Calculations on a surface N atom (bonded to H and Si, and to Si of the adsorbate; donating an H bond to N; level with the adsorbate-free surface's top heavy atom) beside the adsorbed product of the step N-SiCl3* + N2H4 → N-SiCl2(NHNH2)* + HCl (earlier: SiCl4 binds at N-H and loses Cl as HCl) on NH$_2$/NH-terminated β-Si$_3$N$_4$(0001) with 6.0 NH$_2$ nm⁻² and 6.0 NH nm⁻² (adsorbed at a surface density of 0.67 × 10¹⁴ per cm²) with r²SCAN on r²SCAN+rVV10 geometries (remark: the product may have lower forms) yield an initial-state Bader charge of N (no core hole) of -2.04 e and a Q$_{Bader}$ of N (final state, incl. core-hole charge) of -1.60 e.
With r²SCAN on r²SCAN+rVV10 geometries, we obtain for a surface N atom (bonded to H and 3 Ga; level with the adsorbate-free surface's top heavy atom) beside the adsorbed product of the step NH3 → NH2* + H* (NH3 dissociates at a bond to H) on bare GaN(10-10) (coverage 1.01 per nm²) (remark: the product may have lower forms) an initial-state Bader charge of N (no core hole) of -1.48 e and a Q$_{Bader}$ of N (final state, incl. core-hole charge) of -1.31 e.